Relaxed structures from a DFT study of C2H5 adsorbed on Ru(0001) precovered with 1.3 dmpd per nm²

They can include metastable forms and reference structures, such as a clean host or a free molecule. Learned potentials proposed many of the starting structures, and made any amorphous part.

A slab (C16H27Ru100), relaxed in rev-vdW-DF2 with the first 50 atoms held:
143
Lattice="13.5531 0 0 -6.7765 11.7373 0 0 0 25" pbc="T T F"
Ru 0 1.565 6
Ru 2.711 1.565 6
Ru 5.421 1.565 6
Ru 8.132 1.565 6
Ru 10.842 1.565 6
Ru -1.355 3.912 6
Ru 1.355 3.912 6
Ru 4.066 3.912 6
Ru 6.777 3.912 6
Ru 9.487 3.912 6
Ru -2.711 6.26 6
Ru 0 6.26 6
Ru 2.711 6.26 6
Ru 5.421 6.26 6
Ru 8.132 6.26 6
Ru -4.066 8.607 6
Ru -1.355 8.607 6
Ru 1.355 8.607 6
Ru 4.066 8.607 6
Ru 6.776 8.607 6
Ru -5.421 10.955 6
Ru -2.711 10.955 6
Ru 0 10.955 6
Ru 2.711 10.955 6
Ru 5.421 10.955 6
Ru 1.355 0.782 8.138
Ru 4.066 0.782 8.138
Ru 6.777 0.782 8.138
Ru 9.487 0.782 8.138
Ru 12.198 0.782 8.138
Ru 0 3.13 8.138
Ru 2.711 3.13 8.138
Ru 5.421 3.13 8.138
Ru 8.132 3.13 8.138
Ru 10.843 3.13 8.138
Ru -1.355 5.477 8.138
Ru 1.355 5.477 8.138
Ru 4.066 5.477 8.138
Ru 6.777 5.477 8.138
Ru 9.487 5.477 8.138
Ru -2.711 7.825 8.138
Ru 0 7.825 8.138
Ru 2.711 7.825 8.138
Ru 5.421 7.825 8.138
Ru 8.132 7.825 8.138
Ru -4.066 10.172 8.138
Ru -1.355 10.172 8.138
Ru 1.355 10.172 8.138
Ru 4.066 10.172 8.138
Ru 6.777 10.172 8.138
Ru 9.492 3.902 10.233
Ru 5.418 10.95 10.224
Ru -0.007 1.555 10.271
Ru 2.714 1.558 10.252
Ru 5.426 1.565 10.275
Ru 8.125 1.557 10.282
Ru 10.848 1.564 10.276
Ru -1.359 3.915 10.266
Ru 1.354 3.915 10.276
Ru 4.066 3.922 10.269
Ru 6.781 3.924 10.28
Ru -2.715 6.26 10.273
Ru 0.008 6.259 10.272
Ru 2.702 6.26 10.269
Ru 5.412 6.26 10.254
Ru 8.143 6.255 10.264
Ru -4.066 8.615 10.277
Ru -1.353 8.61 10.288
Ru 1.349 8.609 10.263
Ru 4.055 8.621 10.289
Ru 6.782 8.597 10.29
Ru -5.42 10.967 10.278
Ru -2.709 10.96 10.279
Ru -0.001 10.958 10.269
Ru 2.717 10.957 10.275
Ru 6.777 0.781 12.336
Ru 9.463 0.773 12.323
Ru 2.744 3.146 12.343
Ru 5.45 3.107 12.317
Ru 8.128 3.104 12.348
Ru 10.854 3.143 12.334
Ru -0.034 3.153 12.332
Ru -1.344 5.489 12.318
Ru 4.043 5.462 12.346
Ru -2.692 7.847 12.329
Ru -0.02 7.837 12.332
Ru 2.686 7.869 12.317
Ru 8.16 7.859 12.348
Ru -4.054 10.129 12.333
Ru -1.349 10.172 12.338
Ru 1.352 10.188 12.333
Ru 4.042 10.168 12.35
Ru 6.788 10.154 12.337
Ru 4.109 0.774 12.366
Ru 12.169 0.793 12.431
Ru 1.353 5.493 12.401
Ru 9.521 5.481 12.424
Ru 5.395 7.839 12.354
Ru 1.398 0.776 12.475
Ru 6.736 5.481 12.466
C 2.724 1.591 14.097
C 5.4 6.329 14.09
C 5.59 11.112 14.127
C 9.306 4.119 14.16
H 2.684 2.707 14.338
H 8.393 3.453 14.295
H 5.437 7.458 14.315
H 6.504 10.435 14.259
C 0.286 1.415 14.376
C 7.852 6.175 14.351
C 12.534 0.765 14.548
H 3.716 1.195 14.451
H 0.247 2.525 14.521
C 9.155 5.524 14.534
H 4.422 5.939 14.474
H 7.893 7.291 14.481
C 1.584 0.807 14.588
H 10.178 3.611 14.605
C 1.28 5.577 14.558
C 6.556 5.568 14.584
H 4.714 10.594 14.57
H 2.127 4.97 14.925
H 0.356 5.054 14.865
H 2.227 7.535 14.876
H 0.453 7.587 14.864
H 5.482 3.8 15.21
C 1.32 6.969 15.174
H -4.082 10.788 15.186
H 10.533 1.055 15.335
H -2.385 5.762 15.298
H -3.35 7.256 15.297
C 11.571 1.359 15.543
H 11.629 2.458 15.53
C -3.397 6.167 15.461
C -4.919 11.411 15.543
C 6.294 4.456 15.567
H -5.788 10.761 15.703
H 7.173 3.832 15.764
H 1.31 6.935 16.282
H 2.142 0.094 16.525
H 5.976 4.896 16.53
H 9.874 5.991 16.516
H 11.831 1.029 16.567

A slab (C16H27Ru100), relaxed in rev-vdW-DF2 with the first 50 atoms held:
143
Lattice="13.5531 0 0 -6.7765 11.7373 0 0 0 25" pbc="T T F"
Ru 0 1.565 6
Ru 2.711 1.565 6
Ru 5.421 1.565 6
Ru 8.132 1.565 6
Ru 10.842 1.565 6
Ru -1.355 3.912 6
Ru 1.355 3.912 6
Ru 4.066 3.912 6
Ru 6.777 3.912 6
Ru 9.487 3.912 6
Ru -2.711 6.26 6
Ru 0 6.26 6
Ru 2.711 6.26 6
Ru 5.421 6.26 6
Ru 8.132 6.26 6
Ru -4.066 8.607 6
Ru -1.355 8.607 6
Ru 1.355 8.607 6
Ru 4.066 8.607 6
Ru 6.776 8.607 6
Ru -5.421 10.955 6
Ru -2.711 10.955 6
Ru 0 10.955 6
Ru 2.711 10.955 6
Ru 5.421 10.955 6
Ru 1.355 0.782 8.138
Ru 4.066 0.782 8.138
Ru 6.777 0.782 8.138
Ru 9.487 0.782 8.138
Ru 12.198 0.782 8.138
Ru 0 3.13 8.138
Ru 2.711 3.13 8.138
Ru 5.421 3.13 8.138
Ru 8.132 3.13 8.138
Ru 10.843 3.13 8.138
Ru -1.355 5.477 8.138
Ru 1.355 5.477 8.138
Ru 4.066 5.477 8.138
Ru 6.777 5.477 8.138
Ru 9.487 5.477 8.138
Ru -2.711 7.825 8.138
Ru 0 7.825 8.138
Ru 2.711 7.825 8.138
Ru 5.421 7.825 8.138
Ru 8.132 7.825 8.138
Ru -4.066 10.172 8.138
Ru -1.355 10.172 8.138
Ru 1.355 10.172 8.138
Ru 4.066 10.172 8.138
Ru 6.777 10.172 8.138
Ru 4.073 3.915 10.228
Ru 4.077 8.601 10.245
Ru -2.706 10.952 10.246
Ru -0.011 1.565 10.269
Ru 2.716 1.573 10.263
Ru 5.41 1.557 10.275
Ru 8.129 1.556 10.278
Ru 10.845 1.563 10.266
Ru -1.365 3.914 10.281
Ru 1.358 3.901 10.279
Ru 6.786 3.916 10.276
Ru 9.482 3.916 10.265
Ru -2.707 6.251 10.254
Ru -0.005 6.258 10.287
Ru 2.71 6.253 10.28
Ru 5.421 6.263 10.276
Ru 8.131 6.26 10.274
Ru -4.066 8.605 10.274
Ru -1.347 8.605 10.283
Ru 1.355 8.601 10.278
Ru 6.769 8.6 10.27
Ru -0.005 10.944 10.278
Ru -5.419 10.954 10.281
Ru 2.716 10.951 10.286
Ru 5.418 10.951 10.287
Ru 1.302 0.785 12.342
Ru 6.797 0.762 12.322
Ru 9.474 0.75 12.346
Ru 12.239 0.765 12.333
Ru -0.001 3.117 12.323
Ru 5.45 3.134 12.341
Ru 8.099 3.092 12.343
Ru 1.316 5.474 12.328
Ru 4.065 5.461 12.34
Ru 6.744 5.502 12.322
Ru -2.707 7.809 12.343
Ru 0.008 7.823 12.339
Ru 1.322 10.19 12.327
Ru 6.805 10.186 12.327
Ru 2.697 3.144 12.433
Ru 10.845 3.091 12.418
Ru -1.302 5.472 12.352
Ru 9.433 5.502 12.45
Ru 2.71 7.808 12.36
Ru 5.403 7.817 12.398
Ru 8.112 7.853 12.351
Ru -1.315 10.133 12.364
Ru -4.091 10.165 12.355
Ru 4.083 10.164 12.369
Ru 4.096 0.747 12.47
C 9.515 2.504 14.142
C 4.04 3.7 14.118
C -3.993 7.005 14.128
C 4.175 8.539 14.052
C -2.742 10.933 14.095
H 3.097 8.12 14.22
H 3.994 9.687 14.212
H 8.485 2.965 14.287
H 5.086 3.255 14.265
H -2.981 7.489 14.345
H -3.741 10.426 14.337
C 2.99 1.412 14.382
C 10.607 4.772 14.366
H 2.006 0.904 14.536
C 10.658 3.32 14.541
H -1.96 5.277 14.525
H 8.753 7.663 14.526
H -1.912 10.267 14.454
C 4.159 0.576 14.581
H 9.498 1.485 14.583
C 2.918 2.867 14.551
H 4.046 4.724 14.55
C 9.441 5.609 14.57
H 6.233 0.451 15.173
H 11.904 1.695 15.249
H 7.359 5.67 15.151
H 1.685 4.475 15.322
C 4.911 8.137 15.346
H -0.936 3.323 15.417
H 5.037 7.046 15.396
H 5.909 8.596 15.374
C 5.287 0.897 15.528
C 11.682 2.749 15.482
H 0.989 2.84 15.491
C 1.921 3.42 15.533
C 8.323 5.285 15.53
H 5.442 1.973 15.667
H 8.213 4.212 15.724
H 4.35 8.464 16.241
H 5.059 0.464 16.52
H 11.318 2.809 16.526
H 8.526 5.777 16.499
H 2.317 3.346 16.563

A slab (C16H27Ru100), relaxed in rev-vdW-DF2 with the first 50 atoms held:
143
Lattice="13.5531 0 0 -6.7765 11.7373 0 0 0 25" pbc="T T F"
Ru 0 1.565 6
Ru 2.711 1.565 6
Ru 5.421 1.565 6
Ru 8.132 1.565 6
Ru 10.842 1.565 6
Ru -1.355 3.912 6
Ru 1.355 3.912 6
Ru 4.066 3.912 6
Ru 6.777 3.912 6
Ru 9.487 3.912 6
Ru -2.711 6.26 6
Ru 0 6.26 6
Ru 2.711 6.26 6
Ru 5.421 6.26 6
Ru 8.132 6.26 6
Ru -4.066 8.607 6
Ru -1.355 8.607 6
Ru 1.355 8.607 6
Ru 4.066 8.607 6
Ru 6.776 8.607 6
Ru -5.421 10.955 6
Ru -2.711 10.955 6
Ru 0 10.955 6
Ru 2.711 10.955 6
Ru 5.421 10.955 6
Ru 1.355 0.782 8.138
Ru 4.066 0.782 8.138
Ru 6.777 0.782 8.138
Ru 9.487 0.782 8.138
Ru 12.198 0.782 8.138
Ru 0 3.13 8.138
Ru 2.711 3.13 8.138
Ru 5.421 3.13 8.138
Ru 8.132 3.13 8.138
Ru 10.843 3.13 8.138
Ru -1.355 5.477 8.138
Ru 1.355 5.477 8.138
Ru 4.066 5.477 8.138
Ru 6.777 5.477 8.138
Ru 9.487 5.477 8.138
Ru -2.711 7.825 8.138
Ru 0 7.825 8.138
Ru 2.711 7.825 8.138
Ru 5.421 7.825 8.138
Ru 8.132 7.825 8.138
Ru -4.066 10.172 8.138
Ru -1.355 10.172 8.138
Ru 1.355 10.172 8.138
Ru 4.066 10.172 8.138
Ru 6.777 10.172 8.138
Ru 2.72 1.563 10.228
Ru 6.785 3.905 10.249
Ru 6.785 8.617 10.233
Ru 0.01 1.564 10.268
Ru 5.414 1.558 10.29
Ru 8.132 1.571 10.266
Ru 10.849 1.571 10.296
Ru -1.355 3.917 10.253
Ru 1.343 3.905 10.28
Ru 4.072 3.926 10.295
Ru 9.477 3.908 10.279
Ru -2.712 6.262 10.274
Ru -0.007 6.258 10.279
Ru 2.708 6.258 10.278
Ru 5.42 6.27 10.264
Ru 8.121 6.259 10.28
Ru -4.057 8.608 10.279
Ru -1.35 8.607 10.27
Ru 1.355 8.605 10.251
Ru 4.063 8.606 10.265
Ru 0.005 10.94 10.268
Ru 2.706 10.944 10.277
Ru -5.425 10.961 10.275
Ru -2.712 10.965 10.275
Ru 5.421 10.956 10.272
Ru 6.759 0.73 12.335
Ru 12.191 0.741 12.346
Ru 4.072 0.763 12.349
Ru 9.503 0.766 12.346
Ru 2.722 3.147 12.339
Ru 1.389 5.513 12.332
Ru 4.019 5.491 12.348
Ru 9.495 5.511 12.317
Ru -2.705 7.825 12.334
Ru 0.006 7.833 12.329
Ru 2.675 7.846 12.323
Ru 8.164 7.829 12.347
Ru -1.393 10.142 12.331
Ru -4.037 10.16 12.322
Ru 4.074 10.172 12.321
Ru 6.755 10.175 12.336
Ru 1.367 0.749 12.432
Ru 5.416 3.109 12.352
Ru 8.17 3.131 12.354
Ru 10.808 3.148 12.362
Ru -1.363 5.524 12.367
Ru 5.4 7.849 12.422
Ru 1.363 10.224 12.39
Ru -0.013 3.167 12.475
Ru 6.796 5.442 12.471
C 2.492 1.64 14.128
C -1.381 3.917 14.096
C 6.735 3.874 14.079
C 6.707 8.351 14.145
C 1.303 11.553 14.103
H 7.181 0.543 14.227
H 8.975 0.515 14.28
H 2.621 2.77 14.264
H 5.745 3.332 14.31
H 11.224 3.327 14.346
H 7.742 7.89 14.283
C -0.011 1.89 14.38
H 7.579 3.225 14.444
H -1.527 4.977 14.447
C 5.643 6.069 14.356
C 1.206 1.086 14.55
H 12.602 1.302 14.53
H 4.656 5.552 14.494
C 5.565 7.525 14.531
H 3.381 1.141 14.568
C -0.131 3.32 14.587
C 6.817 5.25 14.587
H 6.717 9.363 14.587
H 0.841 5.158 15.183
H 8.886 5.206 15.211
H 3.545 7.594 15.299
H 4.39 9.164 15.301
H 0.315 10.051 15.341
H -4.813 10.948 15.333
H 2.086 9.987 15.41
C 1.225 10.667 15.361
C 0.714 4.122 15.542
C 4.52 8.082 15.463
H 6.977 11.189 15.533
C -5.597 11.692 15.545
C 7.912 5.579 15.569
H 1.708 3.69 15.708
H 8.008 6.653 15.766
H 1.213 11.281 16.28
H 0.204 4.164 16.522
H 7.692 5.084 16.533
H 4.813 7.919 16.518
H 1.338 0.344 16.569

A slab (C16H27Ru100), relaxed in rev-vdW-DF2 with the first 50 atoms held:
143
Lattice="13.5531 0 0 -6.7765 11.7373 0 0 0 25" pbc="T T F"
Ru 0 1.565 6
Ru 2.711 1.565 6
Ru 5.421 1.565 6
Ru 8.132 1.565 6
Ru 10.842 1.565 6
Ru -1.355 3.912 6
Ru 1.355 3.912 6
Ru 4.066 3.912 6
Ru 6.777 3.912 6
Ru 9.487 3.912 6
Ru -2.711 6.26 6
Ru 0 6.26 6
Ru 2.711 6.26 6
Ru 5.421 6.26 6
Ru 8.132 6.26 6
Ru -4.066 8.607 6
Ru -1.355 8.607 6
Ru 1.355 8.607 6
Ru 4.066 8.607 6
Ru 6.776 8.607 6
Ru -5.421 10.955 6
Ru -2.711 10.955 6
Ru 0 10.955 6
Ru 2.711 10.955 6
Ru 5.421 10.955 6
Ru 1.355 0.782 8.138
Ru 4.066 0.782 8.138
Ru 6.777 0.782 8.138
Ru 9.487 0.782 8.138
Ru 12.198 0.782 8.138
Ru 0 3.13 8.138
Ru 2.711 3.13 8.138
Ru 5.421 3.13 8.138
Ru 8.132 3.13 8.138
Ru 10.843 3.13 8.138
Ru -1.355 5.477 8.138
Ru 1.355 5.477 8.138
Ru 4.066 5.477 8.138
Ru 6.777 5.477 8.138
Ru 9.487 5.477 8.138
Ru -2.711 7.825 8.138
Ru 0 7.825 8.138
Ru 2.711 7.825 8.138
Ru 5.421 7.825 8.138
Ru 8.132 7.825 8.138
Ru -4.066 10.172 8.138
Ru -1.355 10.172 8.138
Ru 1.355 10.172 8.138
Ru 4.066 10.172 8.138
Ru 6.777 10.172 8.138
Ru 4.075 3.918 10.233
Ru -2.707 10.951 10.248
Ru -0.009 1.564 10.268
Ru 2.716 1.575 10.263
Ru 5.411 1.558 10.278
Ru 8.123 1.553 10.276
Ru 10.846 1.559 10.268
Ru -1.364 3.912 10.278
Ru 1.36 3.905 10.278
Ru 6.786 3.916 10.274
Ru 9.483 3.915 10.263
Ru 2.717 6.249 10.281
Ru -2.709 6.25 10.251
Ru 0.001 6.259 10.289
Ru 5.416 6.263 10.28
Ru 8.133 6.261 10.278
Ru -4.068 8.604 10.271
Ru -1.345 8.611 10.273
Ru 1.355 8.616 10.272
Ru 4.072 8.602 10.271
Ru 6.771 8.604 10.274
Ru 2.701 10.947 10.287
Ru -5.42 10.952 10.284
Ru -0.005 10.951 10.255
Ru 5.426 10.951 10.287
Ru 1.308 0.787 12.341
Ru 6.803 0.755 12.32
Ru 9.471 0.769 12.343
Ru 12.247 0.769 12.334
Ru 0.003 3.124 12.325
Ru 5.452 3.127 12.339
Ru 8.102 3.09 12.342
Ru -1.298 5.473 12.349
Ru 1.32 5.466 12.325
Ru 6.75 5.492 12.323
Ru -2.699 7.806 12.342
Ru -0.032 7.808 12.324
Ru 5.439 7.799 12.33
Ru 4.108 10.181 12.338
Ru 6.788 10.167 12.336
Ru 2.696 3.146 12.432
Ru 10.845 3.087 12.417
Ru 4.079 5.49 12.355
Ru 9.437 5.501 12.448
Ru 2.692 7.83 12.361
Ru 8.114 7.856 12.355
Ru -1.325 10.135 12.35
Ru 1.4 10.13 12.414
Ru -4.074 10.166 12.354
Ru 4.1 0.747 12.473
C 9.512 2.502 14.137
C 4.047 3.708 14.115
C -3.991 7.003 14.129
C -2.736 10.941 14.1
C 2.132 9.198 14.247
H 8.481 2.963 14.287
H 5.092 3.259 14.259
H 2.46 8.082 14.263
H -3.733 10.432 14.342
C 2.997 1.42 14.385
C 10.606 4.769 14.371
H -2.98 7.484 14.35
H 2.014 0.912 14.541
C 2.926 2.876 14.55
C 10.657 3.317 14.54
H -1.962 5.273 14.531
H 8.754 7.661 14.526
H 4.137 10.157 14.511
H -1.903 10.275 14.453
C 4.166 0.585 14.583
H 9.493 1.484 14.581
H 4.059 4.731 14.551
C 9.439 5.606 14.568
H 1.181 9.117 14.804
H 6.25 0.484 15.146
C 3.178 9.959 15.059
H 11.897 1.686 15.247
H 7.365 5.712 15.168
H 1.696 4.486 15.317
H -0.939 3.311 15.422
H 2.793 10.941 15.373
C 5.301 0.906 15.522
C 11.677 2.74 15.483
H 0.995 2.853 15.487
C 1.928 3.431 15.53
C 8.319 5.286 15.527
H 5.44 1.982 15.678
H 8.176 4.212 15.692
H 3.491 9.395 15.958
H 5.095 0.451 16.508
H 11.311 2.8 16.526
H 8.545 5.743 16.508
H 2.323 3.358 16.562
